{"compound": "the gas-phase dissociative electron attachment e⁻ + GeMe2(NH2) → GeMe(NH2)⁻ + CH3", "method": "PBE0-D3(BJ)//ωB97X-D3(BJ)", "remark": "not checked against measurements", "thermochemical threshold at 0 K [eV]": 1.53}
{"compound": "gas-phase dissociative electron attachment e⁻ + C6H6 → Ph + H⁻", "system": "parent molecule: benzene", "method": "B2GP-PLYP-D3(BJ)//ωB97X-D3(BJ)", "remark": "not checked against measurements", "thermochemical threshold at 0 K [eV]": 4.27}
{"compound": "gas-phase ion-pair formation e⁻ + AlF3(thf) → AlF2(thf)⁺ + F⁻ + e⁻", "system": "thf: tetrahydrofuran", "method": "PBE0-D3(BJ)//ωB97X-D3(BJ)", "remark": "not checked against measurements", "thermochemical threshold at 0 K [eV]": 9.52}
{"compound": "gas-phase dissociative electron attachment e⁻ + IrCp(PF3) → IrCp⁻ + PF3", "method": "ωB97M-V//ωB97X-D3(BJ)", "remark": "not checked against measurements; a ground state's spin is unsure", "thermochemical threshold at 0 K [eV]": 1.67}
{"compound": "gas-phase ion-pair formation e⁻ + PH2Et → PH2⁻ + C2H5⁺ + e⁻", "method": "r²SCAN-D4//ωB97X-D3(BJ)", "remark": "not checked against measurements", "thermochemical threshold at 0 K [eV]": 9.80}
{"compound": "gas-phase dissociative ionization e⁻ + SeMe(vinyl) → SeMe⁺ + C2H3 + 2 e⁻", "method": "B2GP-PLYP-D3(BJ)//ωB97X-D3(BJ)", "remark": "not checked against measurements", "thermochemical threshold at 0 K [eV]": 11.91}
{"compound": "gas-phase dissociative ionization e⁻ + GaH2(OiPr) → GaH2 + OiPr⁺ (rearranged) + 2 e⁻", "method": "PBE0-D3(BJ)//ωB97X-D3(BJ)", "remark": "not checked against measurements", "thermochemical threshold at 0 K [eV]": 9.54}
{"compound": "the gas-phase dissociative ionization e⁻ + MoF3Cl2 → MoF3Cl⁺ + Cl + 2 e⁻", "method": "B2GP-PLYP-D3(BJ)//ωB97X-D3(BJ)", "remark": "not checked against measurements", "thermochemical threshold at 0 K [eV]": 11.73}
{"compound": "gas-phase ion-pair formation e⁻ + TeMe → Te⁻ + CH3⁺ + e⁻", "method": "ωB97M-V//ωB97X-D3(BJ)", "remark": "not checked against measurements", "thermochemical threshold at 0 K [eV]": 10.10}
{"compound": "process CH₂FI(g) + e⁻ → CH₂F(g) + I⁺(g) + 2e⁻", "method": "PBE0-D3(BJ)//ωB97X-D3(BJ)", "thermochemical threshold at 0 K [eV]": 12.61}
{"compound": "the gas-phase dissociative ionization e⁻ + Ir(SiH3)(CO)3 → Ir(CO)3⁺ + SiH3 + 2 e⁻", "method": "PBE0-D3(BJ)//ωB97X-D3(BJ)", "remark": "not checked against measurements", "thermochemical threshold at 0 K [eV]": 10.85}
{"compound": "the gas-phase dissociative electron attachment e⁻ + GeH3Br → GeH2Br⁻ + H", "method": "r²SCAN-D4//ωB97X-D3(BJ)", "remark": "not checked against measurements", "thermochemical threshold at 0 K [eV]": 1.03}
{"compound": "gas-phase dissociative electron attachment e⁻ + SiMe(OMe)2 → SiMe(OMe)⁻ + OCH3", "method": "r²SCAN-D4//ωB97X-D3(BJ)", "remark": "not checked against measurements", "thermochemical threshold at 0 K [eV]": 3.09}
{"compound": "gas-phase dissociative electron attachment e⁻ + SnCl(OEt) → SnCl + OEt⁻", "method": "B2GP-PLYP-D3(BJ)//ωB97X-D3(BJ)", "remark": "not checked against measurements", "thermochemical threshold at 0 K [eV]": 1.91}
{"compound": "process GeFBr(g) + e⁻ → GeF(g) + Br⁺(g) + 2e⁻", "method": "CCSD(T)//ωB97X-D3(BJ)", "remark": "not checked against measurements", "thermochemical threshold at 0 K [eV]": 15.23}
{"compound": "gas-phase dissociative electron attachment e⁻ + InMe(nBu) → In(nBu) + CH3⁻", "method": "r²SCAN-D4//ωB97X-D3(BJ)", "remark": "not checked against measurements", "thermochemical threshold at 0 K [eV]": 1.27}